cubic Ca$_8$N$_4$S (F$\bar{4}$3m, cubic)
functional: r2SCAN
Kurtz–Perry effective second-harmonic generation coefficient d$_{KP}$: 20.2 pm/V
largest nonlinear optical coefficient d with fundamental and second harmonic polarised in the same direction: 27.6 pm/V
refractive index n: 2.755
Miller coefficient: 0.071 pm/V